Calculated properties

| formula | space group | theory | remark | alloy formation enthalpy from the Amm2 parent compounds Cd4SSeTe2 and Zn4SSeTe2 [meV per atom] |
|---|---|---|---|---|
| Zn2Cd2SSeTe2 | Amm2 | r2SCAN | doubtful: it includes the strain energy of another functional's geometry | 14.03 |